First-principles data

When SrReF6 (space group R-3) is calculated with DFT (r2SCAN) (remark: doubtful: it includes the strain energy of another functional's geometry), the E$_{form}$ is -3.1 eV atom⁻¹.

We ran hybrid DFT (HSE06) on monoclinic Ag$_2$CuSe (space group C2/m) (remark: doubtful: it includes the strain energy of another functional's geometry) and found that its E$_{form}$ is -0.1 eV atom⁻¹.

When MoMnCu6 (space group P-6m2) is calculated with DFT-PBEsol (remark: not the ground state), the E$_{form}$ is 0.3 eV atom⁻¹.

We ran DFT-PBEsol on orthorhombic AgCu$_5$Sn$_2$ (space group Pmm2) and found that its E$_{form}$ is 0.0 eV atom⁻¹.

When 4H-CSi (started as P63mc) is calculated with DFT-PBEsol, the E$_{form}$ is -0.3 eV atom⁻¹. In the lab, it shows a formation enthalpy of -66.6 kJ/mol (4H).

We ran mBEEF on monoclinic C$_8$H$_{18}$N$_2$Se$_4$ (space group C2/m) (remark: doubtful: it includes the strain energy of another functional's geometry) and found that its E$_{form}$ is -0.1 eV atom⁻¹.

When tetragonal CaScSn$_6$ (space group P4/mmm) is calculated with vdW-DF-C09 (remark: doubtful: it includes the strain energy of another functional's geometry), the E$_{form}$ is -0.4 eV atom⁻¹.

When hexagonal AlGaMg$_4$Pd$_2$ (space group P$\bar{6}$m2) is calculated with mBEEF (remark: doubtful: it includes the strain energy of another functional's geometry), the E$_{form}$ is -0.6 eV atom⁻¹.

When Ta2Co2GeSi (space group Pmc21) is calculated with r2SCAN+rVV10, the E$_{form}$ is -0.5 eV atom⁻¹.

When trigonal CGa$_2$GeHf$_4$ (space group P$\bar{3}$m1) is calculated with SevenNet-l3i5 (machine-learned potential), the E$_{form}$ is -0.6 eV atom⁻¹.

When cubic BiBr$_6$InRb$_2$ (space group Fm$\bar{3}$m) is calculated with LAK (remark: doubtful: it includes the strain energy of another functional's geometry), the E$_{form}$ is -1.4 eV atom⁻¹.

We ran PET-OMat-S (machine-learned potential) on orthorhombic Co$_5$NiSn$_6$ (space group Cmmm) and found that its E$_{form}$ is 0.1 eV atom⁻¹.

We ran DFT (r2SCAN) on orthorhombic CoMoRuW (space group Pmm2) and found that its E$_{form}$ is 0.2 eV atom⁻¹.

We ran hybrid DFT (HSE06) on monoclinic AgAl$_8$Pd$_7$ (space group Cm) (remark: doubtful: it includes the strain energy of another functional's geometry) and found that its E$_{form}$ is -0.8 eV atom⁻¹.

We ran DFT-PBEsol on CuAuAgSn2 (space group P3m1) and found that its E$_{form}$ is 0.1 eV atom⁻¹.

We ran DFT-PBEsol on rhombohedral ordered Na$_{0.8}$K$_{0.2}$I (space group R$\bar{3}$m) and found that its E$_{form}$ is -1.5 eV atom⁻¹.

We ran SevenNet-l3i5 (machine-learned potential) on monoclinic Ga$_3$Ni$_2$Y$_2$ (space group C2/m) and found that its E$_{form}$ is -0.6 eV atom⁻¹.

We ran PET-MAD-S 1.6 (machine-learned potential) on rhombohedral Cd$_6$PbS$_3$Te$_4$ (space group R3m) and found that its E$_{form}$ is -0.6 eV atom⁻¹.

When orthorhombic Al$_3$As$_5$Ga$_4$P$_2$ (space group Imm2) is calculated with vdW-DF2 (remark: doubtful: it includes the strain energy of another functional's geometry), the E$_{form}$ is -0.5 eV atom⁻¹.

When trigonal BaInSrZn$_6$ (space group P$\bar{3}$m1) (P-3m1 order with 100% unlike pairs) is calculated with DFT (r2SCAN), the E$_{form}$ is -0.2 eV atom⁻¹.

We ran hybrid DFT (HSE06) on Cs3NbO4 (space group Imm2) and found that its E$_{form}$ is -2.2 eV atom⁻¹.

When MnCo2Pd5 (space group Cmmm) is calculated with SevenNet-0 (machine-learned potential), the E$_{form}$ is 0.0 eV atom⁻¹.

We ran BLYP on orthorhombic Co$_2$RuSi$_3$Ti$_3$ (space group Amm2) and found that its E$_{form}$ is -0.6 eV atom⁻¹.

We ran hybrid DFT (HSE06) on tetragonal Co$_2$Fe$_4$MnPd (space group I4/mmm) and found that its E$_{form}$ is -0.2 eV atom⁻¹.